Simulation summary

According to PBE0@PBE, N substituting for O (site 4 of 4) in ZnSiO3 (Imm2) (1 in 18) has a computed gap between the highest occupied and lowest unoccupied levels of 3.184 eV, a net spin magnetic moment per cell of 1 μ_B and a largest local magnetic moment (spin contribution) of 0.260 μ_B.
At the r2SCAN+D3(BJ) level, neutral Ga_Sb (site 2 of 2) in Ga5As3Sb2 (Cm) (30-atom cell) shows a computed gap between the highest occupied and lowest unoccupied levels of 0.000 eV.
According to DFT-PBEsol, I_Te in Sn3STe2 (P-3m1) (1 in 8) has a computed gap between the highest occupied and lowest unoccupied levels of 0.000 eV.
According to PBE+D3(BJ), I_Se (site 3 of 4) in Bi3Sb3Se4Te5 (P1) (1 in 8) has a computed gap between the highest occupied and lowest unoccupied levels of 0.000 eV.
At the r2SCAN+rVV10 level, P_Si (next to 4 Si) in SnGeSi4 (P3m1) (1 in 16) shows a computed gap between the highest occupied and lowest unoccupied levels of 0.000 eV.
At the DFT (LDA) level, N substituting for O (site 2 of 3) in MoO3-II (P21/m) (1 in 24) shows a computed gap between the highest occupied and lowest unoccupied levels of 0.616 eV.
According to revPBE, Nb_Ta in TaAs2 (C2/m) (16.7% Nb) has a computed gap between the highest occupied and lowest unoccupied levels of 0.000 eV.
At the DFT-PBE level, Ta_Re in ReIrLi2O6 (R3) (1 in 4) shows a computed gap between the highest occupied and lowest unoccupied levels of 0.000 eV.
At the DFT-HSE06 level, Mn substituting for Si in Ge3Si (P-1) (1 in 8) shows a computed gap between the highest occupied and lowest unoccupied levels of 0.000 eV, a net spin magnetic moment per cell of 3 μ_B and a largest local magnetic moment (spin contribution) of 3.954 μ_B.
At the DFT (LDA) level, neutral Cu_i in BiSb5Se3Te6 (Cm) (45-atom cell) shows a computed gap between the highest occupied and lowest unoccupied levels of 0.000 eV.
At the PBE+D3 level, Ge_Ga (site 1 of 3) in AlGa3As4 (Cm) (1 in 12) shows a computed gap between the highest occupied and lowest unoccupied levels of 0.000 eV.
According to DFT (LDA), wurtzite GaAs (P63mc) (under -1.2% of biaxial strain in the (0001) plane) has a computed gap between the highest occupied and lowest unoccupied levels of 0.106 eV.